First-principles data

We ran r2SCAN on orthorhombic TiNbB₂ (No. 38) and found that its electronic density of states near the Fermi level (within about 0.2 eV) is 0.381 states/eV per atom and its avg. Fermi velocity v_F is 4.666 10⁵ m/s. We ran PBEsol on the (11-20) surface of NiGe (R-3m) (7.0 Å film) and found that its electronic density of states near the Fermi level (within about 0.2 eV) is 0.637 states/eV per atom. We ran r2SCAN on a (0001) film of Ti3Pb (about 10 Å thick, with Sn for the outermost Pb) and found that its electronic density of states near the Fermi level (within about 0.2 eV) is 0.865 states/eV per atom, its near-E_F spin polarization is -6.80 % and its largest single-site spin moment (m_max) is 0.891 μ_B. When the (110) face of B2 nickel monoaluminide (10.1 Å slab) is calculated with PBEsol, the electronic density of states near the Fermi level (within about 0.2 eV) is 0.493 states/eV per atom. When the (010) face of orthorhombic Ta₂CSe (No. 44) (8.1 Å slab) is calculated with r2SCAN, the electronic density of states near the Fermi level (within about 0.2 eV) is 0.521 states/eV per atom. We ran LDA on the (10-10) surface of hcp Y (P63/mmc) (18.7 Å film) and found that its electronic density of states near the Fermi level (within about 0.2 eV) is 1.992 states/eV per atom. We ran LDA on the (001) face of orthorhombic AlGaP₂ (No. 59) (14.4 Å slab) and found that its electronic density of states near the Fermi level (within about 0.2 eV) is 0.374 states/eV per atom. We ran LDA on the (100) face of orthorhombic CoNi₂Si₆ (No. 71) (7.6 Å slab) and found that its electronic density of states near the Fermi level (within about 0.2 eV) is 0.266 states/eV per atom.